Computed values

Q: What does r2SCAN ΔSCF give for a pair made of H at an interstitial site and H at an interstitial site (H_i–H_i) in 2H-tungsten(IV) selenide (2H polytype, at the measured lattice, charge 0, atom: Se with 3 W at 2.50 to 2.52 Å, 2.2 Å from the defect) (remark: such values missed their lab check, which had only other elements)?
A: The ΔBE(Se 3d) vs. defect-free bulk is 0.05 eV, the Se 3d initial-state CLS vs. defect-free bulk is 0.04 eV and the final-state contribution to the Se 3d core-level shift relative to the perfect crystal is 0.01 eV.